Simulation summary

When an In atom (bonded to 6 O; 3.66 Å from the defect) at interstitial H (charge -1; as H on metal; nearest metals In at 1.8 Å, In at 1.9 Å, Zn at 2.6 Å, Ga at 2.8 Å and In at 3.4 Å) in amorphous InGaZnO4 of low density (5.24 g/cm³) is calculated with HSE06 on r2SCAN geometries (remark: such values missed their lab check, which had only other elements; a learned potential made the glass; usually not the lowest form at this charge; includes a lasting rearrangement of the glass; the sign means little, as η is near 1), the quadrupole coupling C_Q of ¹¹⁵In is -259 MHz.